DFT results

DFT (PBE) run on cubic V3Si, under biaxial strain of +2% in the (001) plane, other dimensions fixed finished: density of electronic states g(E) within roughly 0.2 eV on either side of the Fermi level = 1.497 states/eV per atom, E_strain = 11.85 meV/atom, avg. in-plane stress (+ = tension) = 7.694 GPa
rev-vdW-DF2 run on Br1 Mo1 P1 (P-6m2) finished: density of electronic states g(E) within roughly 0.2 eV on either side of the Fermi level = 1.095 states/eV per atom